Computed values

Within r2SCAN+U, NaCrHfO4 [Imma] is found to have a formation energy from the elements of -2.87 eV per atom.
Within r2SCAN+rVV10, C<sub>9</sub>H<sub>6</sub>BrClS [P2<sub>1</sub>/c] is found to have a formation energy from the elements of -0.02 eV per atom.
Within r²SCAN, TiRhIr [P6<sub>3</sub>/mmc] is found to have a formation energy from the elements of -0.78 eV per atom.
CsCaSmCl<sub>6</sub> [P-31c] was studied in r2SCAN+rVV10, where its formation energy from the elements equals -2.66 eV per atom.
Within r²SCAN, InBO<sub>3</sub> [Pnma] is found to have a formation energy from the elements of -2.24 eV per atom.
Within r²SCAN, Sc<sub>6</sub>UO<sub>12</sub> [R-3] is found to have a formation energy from the elements of -3.74 eV per atom.
Pd5InAl4 [P4/mmm] was studied in r²SCAN, where its formation energy from the elements equals -0.83 eV per atom.
Within r2SCAN+rVV10, KCaGeCl<sub>5</sub> [C2/c] is found to have a formation energy from the elements of -1.95 eV per atom.
Within r2SCAN+U, Mn2PaO6 [I4/mmm] is found to have a formation energy from the elements of -2.60 eV per atom.
CaMg<sub>2</sub>PtAl<sub>3</sub>Ge<sub>2</sub> [Amm2] was studied in r²SCAN, where its formation energy from the elements equals -0.61 eV per atom.
La<sub>2</sub>CuZrO<sub>6</sub> [P2<sub>1</sub>/m] was studied in r2SCAN+U, where its formation energy from the elements equals -3.23 eV per atom.
Within r²SCAN, LiVFeSi [F-43m] is found to have a formation energy from the elements of -0.32 eV per atom.
Sr<sub>2</sub>Pd<sub>2</sub>In [Immm] was studied in r²SCAN, where its formation energy from the elements equals -0.69 eV per atom.
Sc4HfZr [C2/c] was studied in r²SCAN, where its formation energy from the elements equals 0.02 eV per atom.
Within r²SCAN, FrPuO<sub>4</sub> [P4/mmm] is found to have a formation energy from the elements of -2.37 eV per atom.
Ba2MnZrTe5 [Cmc21] was studied in r2SCAN+rVV10, where its formation energy from the elements equals -1.40 eV per atom.